compound  symmetry  system  functional  remark  result
CCHCCHCHCC adsorbed on Ru(10-11)  -  -  optB88-vdW//rev-vdW-DF2  the same calculation in rev-vdW-DF2 missed its lab check  E_f (vs. CH4(g), H2(g)) 6.37 eV
gas-phase reaction AlHF2 → AlF2 + H  -  -  a collision-limit estimate on ωB97M-V//PBE0-D3(BJ) with Lindemann falloff  not checked against measurements  lg(k_upper / s⁻¹) at 300 °C, 100 Pa of N2 -20.6
3C-SiC (F-43m) containing 1.5×10²¹ cm⁻³ of substitutional As_C (3.12% of the C sublattice)  -  periodic array of neutral dopants, at the undoped r2SCAN lattice  DFT (r2SCAN)  not checked against measurements  (EF − E_CBM)_SOC − (EF − E_CBM)_noSOC for the rigid-band pristine host with the same number of electrons 0.000 eV
bare C54-TiSi2(001)  -  reaction MoOF4 → MoF4* + O* (with further changes of bonds), 1.57 nm² cell  r²SCAN+rVV10  not checked against measurements; a structure isn't fully relaxed; other bonds change too; the slab has a lower form  final-state energy with products adsorbed, relative to reactants at infinite separation -4.90 eV
boron arsenide  F-43m  slip by 1/2[1-10] on the (111) plane, in the shuffle set, with 2×10²⁰ free electrons per cm³  DFT (r2SCAN)  not checked against measurements  unstable stacking energy, atoms relaxed only perpendicular to the fault plane 3015 mJ/m²; fractional slip displacement at the energy maximum, relaxed only along the plane normal 0.5; ideal shear strength (atoms relaxed only normal to the slip plane) 30.52 GPa
isolated neutral Na–Ba diatomic system  -  lowest electronic state found  scalar-relativistic r²SCAN  -  HOMO energy at 1.1 Å -3.43 eV; HOMO energy at 1.2 Å -3.22 eV; HOMO energy at 1.3 Å -2.97 eV; HOMO energy at 1.4 Å -2.76 eV; HOMO energy at 1.5 Å -2.62 eV; HOMO energy at 1.6 Å -2.66 eV
cleavage by aqueous HF of the Si–O bond in the PSG cluster model Si(OH)3-OPO(OH)2  -  3 further explicit waters, etchant at 1 mol/L, an alternative to the lowest path found, associative path  r²SCAN-D4/SMD//B3LYP-D4  this method missed its lab check  ΔG‡ at 25 °C (maximum rise in G from the reactants or any prior minimum) 40.7 kJ mol⁻¹
amorphous indium zinc oxide with an atomic In:Zn ratio of 5:1  -  In atom (neighbours O at 2.05, 2.12, 2.22 and 2.34 Å; nearest metal In at 3.24 Å; 3.77 Å from the defect) with the most spin in its sphere at an O vacancy holding one H (charge 0; as H on metal; the missing O was bonded to 3 In and 1 Zn; nearest metals Zn at 2.1 Å, In at 2.1 Å, In at 2.2 Å, In at 2.4 Å and In at 3.4 Å)  HSE06 on r²SCAN geometries  not checked against measurements; a learned potential made the glass; it may ionize in a larger cell; this method's Ga and In couplings were 30 to 70% too small in two measured radicals; the isotropic part lacks core polarization; this form is never the stable one in HSE06  a_iso(¹¹⁵In) 4424 MHz; smallest-magnitude eigenvalue of the In-115 hyperfine matrix 4329 MHz; ¹¹⁵In hyperfine interaction along the principal axis of second-strongest coupling 4334 MHz; principal value of A(¹¹⁵In) with the largest magnitude 4608 MHz
*CH3N → *CH3 + *N on Mo5Si3(110) (Si-terminated)  -  -  optB88-vdW//rev-vdW-DF2  the same calculation in rev-vdW-DF2 missed its lab check  ETS − EIS, with the adsorbed reactant as initial state 2.24 eV
wurtzite AlN with La on 8.33% of the cation sites  -  (0001) film at -2% biaxial strain, one quasi-random Al44La4N48 cell, uniform polarization reversal through the layered hexagonal structure  r²SCAN+rVV10  -  volume per cation site (TS) 21.96 Å3; c/a ratio at the transition state 1.676; calculated bandgap energy (at the transition state) 2.9 eV
AlCl3 adsorbate on a clean TiO2(101) substrate (anatase phase)  -  coverage 0.86 per nm², intact  RPBE-D3//r²SCAN+rVV10  not checked against measurements  adsorption energy E_ads, with ½ E(Al2Cl6) as the adsorbate reference -1.70 eV
2H-aluminum nitride  -  (O(N)–V(N)) defect complex, charge -2  DFT (r2SCAN)  such values missed their lab check  mean initial-state N 1s binding energy shift of 2 atoms at 2.8 Å from the defect centre, relative to the pristine crystal -1.22 eV; N 1s EB(defective) − EB(pristine) in the initial-state picture for an atom 3.6 Å from the defect centre -0.94 eV; mean initial-state N 1s binding energy shift of 2 atoms at 3.7 Å from the defect centre, relative to the pristine crystal -1.27 eV; mean initial-state N 1s binding energy shift of 2 atoms at 4.0 Å from the defect centre, relative to the pristine crystal -0.58 eV; mean initial-state N 1s binding energy shift of 2 atoms at 4.1 Å from the defect centre, relative to the pristine crystal -0.68 eV; mean initial-state N 1s binding energy shift of 2 atoms at 4.3 Å from the defect centre, relative to the pristine crystal -0.69 eV
a-InGaZnO4 obtained at a quenching rate of 270 K ps⁻¹  -  O atom (bonded to 2 In and 2 Zn; 2.69 Å from the defect) at an O vacancy holding two H (charge 0; as two H on metals; the missing O was bonded to 2 Ga and 1 Zn; nearest metals Zn at 1.8 Å, Ga at 2.0 Å, Ga at 2.2 Å, In at 3.6 Å and Zn at 3.7 Å)  DFT (r2SCAN)  not checked against measurements; a learned potential made the glass; includes a lasting rearrangement of the glass; with the core hole its sign may differ  initial-state chemical shift of the O 1s binding energy from its mean in the defect-free film 0.46 eV; defect-induced initial-state shift in the O 1s binding energy of the same atom 0.11 eV
amorphous HfO2 with 6.7 OH per 100 Å² of surface  -  reaction [C4H4N]* + HfCl4 → Cl* + [C4H4N]HfCl3 at a full inhibitor layer of pyrrole (bound by pyrrole + OH* → C4H4N* + H2O; 3.3 per nm²), 1.19 nm² cell, gas at 10 Pa  transition-state theory on ωB97M-V//r²SCAN+rVV10  not checked against measurements; in the adsorbed product the ligand only bridges to the surface; one patch of a glass that a learned potential made; other bonds change too; with estimated vibrations  Arrhenius activation energy for desorption of the gaseous product at 250 °C 0.93 eV; log10 of the rate coefficient for desorption of the gaseous product in s⁻¹ at 250 °C 10.3
Rh(111) with one Rh atom 4.3 Å below the surface replaced by Ni  -  -  rev-vdW-DF2  this method missed its lab check on pure metals  substitution energy relative to bulk Rh and ferromagnetic bulk Ni 0.28 eV
α-quartz silica  P3_221  Li(i) defect, charge 0, spin 1/2, about C1 symmetry, nucleus: O with 2 Si at 1.62 to 1.71 Å, 1.71 Å from the atom with the most spin  PBEsol on HSE06 geometries  this charge is never the stable one; its structure isn't quite that of the measured centre  ¹⁷O isotropic hyperfine coupling constant -108 MHz; anisotropic ¹⁷O hyperfine coupling constant b (A∥ = a + 2b) -20.7 MHz; eQV_zz/h at the ¹⁷O nucleus -3.64 MHz; net unpaired spin inside the atomic Voronoi polyhedron 0.138 electrons
AlMe3 adsorbed on bare zinc-blende ZnS(110)  -  coverage 0.82 per nm², intact  r²SCAN+rVV10  -  E_def(surface) 0.53 eV; distortion energy of the adsorbate, E_dist,ads 0.99 eV; interaction energy between the deformed adsorbate and the deformed surface -2.74 eV; nonlocal dispersion contribution to the adsorption energy -0.37 eV
F on O's site in amorphous In-Ga-Zn oxide (In:Ga:Zn = 2:1:1)  -  charge -1, as a fluoride ion, with two electrons trapped near it, with F bonded to In at 2.05 Å, Ga at 2.24 Å  DFT (r2SCAN)  a learned potential made the glass  highest harmonic frequency from a partial Hessian of the defect atoms only 404 1/cm; atoms-in-molecules (AIM) charge on that fluorine atom -0.78 e
HfO2:(Gd,Nb) in the polar Pca2₁ phase, on 3.12% and 3.12% of cation sites respectively  -  stress-free, one quasi-random Hf30GdNbO64 cell  DFT (LDA)  not checked against measurements  bulk modulus (Voigt–Reuss–Hill average) 234 GPa; Hill-averaged shear modulus 117 GPa
Cl on S's site in free-standing monolayer 1T-HfS2  -  -  r²SCAN+rVV10  depends on the cell's size; a lower bound, as the guest's own compounds aren't counted; not checked against measurements  formation energy at q = 0 under hafnium-rich conditions with Cl2 gas as the chlorine source -2.83 eV; formation energy at q = 0 under sulfur-rich conditions with Cl2 gas as the chlorine source -0.23 eV
[Hf(C2H3O2)(OH)3(H2O)2] species in an aqueous medium  -  distorted octahedral, singlet, ligand bound by 1 carboxyl O; ligand, in any protonation state: acetate  ωB97M-V/SMD//B3LYP-D4 with no outer waters  -  Hf–ligand Wiberg bond order (carboxyl O donor) 0.49; WBI_min(Hf–OH) 0.83; maximum hafnium–hydroxide bond order (Wiberg) 0.86; lowest Wiberg index between hafnium and an aqua ligand 0.28; highest WBI among the Hf–H2O bonds 0.33
amorphous 3:1:2 indium-gallium-zinc oxide  -  O atom (of a hydroxyl; neighbours In at 2.11 Å (which has 5 O), In at 2.14 Å (6 O); H at 0.988 Å; 0.99 Å from the defect) at interstitial H (charge +1; as a hydroxyl; nearest metals In at 2.4 Å, In at 2.6 Å, In at 2.8 Å, In at 2.9 Å and In at 3.4 Å)  r²SCAN ΔSCF  a learned potential made the glass; without the cell's charged background, about 0.2 eV higher per unit of positive charge  ΔEB(O 1s) with respect to the pristine-film O average 1.07 eV
an isolated pair of neutral Ne and Cu atoms  -  lowest electronic state found, positive if the Cu end is positive  scalar-relativistic r²SCAN  -  μ(R = 1.6 Å) -2.65 D; μ(R = 1.8 Å) -2.16 D; μ(R = 2 Å) -1.70 D; μ(R = 2.2 Å) -1.29 D; μ(R = 2.4 Å) -0.94 D; μ(R = 2.6 Å) -0.67 D
hydroxylated α-Al2O3(0001), with 15.3 bridging OH per nm², after replacing 0.7 OH per nm² by F  -  reaction OH(surface) + HF(g) → F(surface) + H2O(g), 1.37 nm² cell  r²SCAN+rVV10  not checked against measurements  cumulative average reaction energy up to this coverage, starting from zero -0.73 eV
an isolated pair of neutral Ru and Re atoms  -  lowest electronic state found, spin-unrestricted  scalar-relativistic r²SCAN  -  ⟨S²⟩ at 1.4 Å 3.77; ⟨S²⟩ at 1.5 Å 3.77; ⟨S²⟩ at 1.6 Å 3.77; ⟨S²⟩ at 1.8 Å 3.78; ⟨S²⟩ at 2 Å 3.78
a (100) superlattice of rutile TiO2 and GeO2  -  7 and 1 cation planes in turn, stress-free, space group P2/m, the ideal rutile cell's axes  DFT-PBEsol  not checked against measurements  a-axis lattice constant 4.578 angstrom; b lattice parameter 4.574 angstrom; cell parameter along the c axis 2.929 angstrom; V/f.u. 30.67 Å3; maximum deviation of the cell angles from 90° 0.1 °
RuF3 on Al-terminated RuAl(100) with 4.7 I atoms per nm² preadsorbed  -  1.07 nm² cell  rev-vdW-DF2  -  net adsorbate charge (Bader partitioning of the electron density) -2.32 e; ΔΦ (after minus before adsorption) 0.17 eV; highest-frequency harmonic mode of the adsorbate 465 1/cm
InGaZnO4 (R3m) with W on 25% of the Zn sites (3.1×10²¹ cm⁻³)  -  crystal with Ga and Zn in separate layers, periodic array of neutral dopants, at the undoped r2SCAN lattice, site symmetry m, no spin-orbit coupling  HSE06 on r²SCAN geometries  not checked against measurements; another form is close in energy, and other methods may prefer it; the valence band edge is ill-defined  shift on doping of the fourth-lowest level into which the valence band edge splits (majority spin) -0.388 eV; spectral weight of the fourth-lowest level into which the valence band edge splits (majority spin) 10 %; shift on doping of the fifth-lowest level into which the valence band edge splits (majority spin) -0.337 eV; spectral weight of the fifth-lowest level into which the valence band edge splits (majority spin) 10 %
clean (110) facet of W  -  reaction MoCl5 → MoCl4* + Cl* at a full inhibitor layer of benzaldehyde (bound by benzaldehyde → C7H5O* + ½ H2; 2.0 per nm²), less one molecule per cell,, 1.48 nm² cell, gas at 10 Pa  transition-state theory on optB88-vdW//r²SCAN+rVV10  not checked against measurements; the product can fall back, so it assumes a further step that takes 1 s; with estimated vibrations  log10 of the net rate per site in s⁻¹ at 250 °C, ignoring competing reactions 0.6; log10 of the net rate per site in s⁻¹ at 400 °C, ignoring competing reactions 0.7; log10 of the net rate per site in s⁻¹ at 550 °C, ignoring competing reactions 0.7
interstitial C at the coincidence interface of NiAl(110) with bcc Ta(110)  -  one solute atom per 0.70 nm², matched at 2:3 surface cells, rotated by 0°, Ta strained by 0.1% and 0.1%  DFT (r2SCAN)  not checked against measurements; an idealized interface, with no sites tried inside the Ta; the conductor would break within itself first  energy to move a solute from an interstitial site in bulk NiAl to the NiAl fracture surface (negative if bound) -2.13 eV
ε-TaN(10-11) surface reaction TaNBr3(ad) + H(ad) → TaNBr2(ad) + HBr(ad) (N termination)  -  -  optB88-vdW//rev-vdW-DF2  this method puts whole depositions too far uphill  reaction energy with each species adsorbed separately 2.11 eV
non-crystalline Si3N4 with 4.3 surface NH2 and 4.3 surface NH per square nanometer  -  reaction N-H* + Hf(OiPr)4 → N-Hf(OiPr)3* + iPrOH (Hf(OiPr)4 = tetraisopropoxohafnium) at a full inhibitor layer of acetic acid (bound by AcOH + NH2* → C2H3O2* + NH3; 4.3 per nm²), 1.16 nm² cell  rev-vdW-DF2//r²SCAN+rVV10  not checked against measurements; its edge-sharing tetrahedra may be unusually reactive; one patch of a glass that a learned potential made; the slab has a lower form  saddle-point energy relative to the isolated reactants 0.88 eV; ΔETS, inhibited minus uninhibited surface, each at its best site 1.76 eV; final-state energy with products adsorbed, relative to reactants at infinite separation 0.54 eV; overall reaction energy, separated reactants to separated products 0.43 eV